| Crystal | Symmetry | Case | Method | Remark | Result |
|---|---|---|---|---|---|
| Cu | Fm-3m | cleavage fracture on a (111) plane decorated with Ni_Cu substitutional defects, 4.52 Ni atoms/nm² (1 per 4 primitive surface cells), charge-neutral supercell, cleaved between atomic layers 2.06 Å apart | DFT-r2SCAN | not checked against measurements | relaxed work of separation (both faces together) 3.33 J/m² |
| Al | Fm-3m | cleavage through a sheet of As on Al sites in the (111) plane, 3.63 As per nm² or 1 per 4 primitive cells of the plane, neutral cell, cut between atomic planes 2.30 Å apart | DFT-r2SCAN | not checked against measurements | relaxed work of separation (both faces together) 1.37 J/m² |
| TaN | P-6m2 | cleavage on the (0001) plane, WC-type structure, with a stepped cut in a cell of 2.94 × 5.09 Å | RPBE on rescaled r2SCAN geometries | not checked against measurements; may be of another magnetic state | relaxed work of separation (both faces together, for the lowest structure found in r2SCAN) 5.66 J/m² |
| FeAl | Pm-3m | brittle cleavage parallel to the (100) crystallographic plane, cut between atomic planes 1.42 Å apart, with Fe outermost on one side and Al on the other, reconstructed in a cell of 2.84 × 5.68 Å | RPBE on rescaled r2SCAN geometries | not checked against measurements | relaxed work of separation (both faces together, for the lowest structure found in r2SCAN) 4.33 J/m² |